DFT results

r2SCAN predicts that a neutral Ag-on-Cu antisite defect (AgCu) in AgCuAsO<sub>4</sub> (I-4) (28-atom cell, from the pure elements) has a formation energy of 1.37 eV.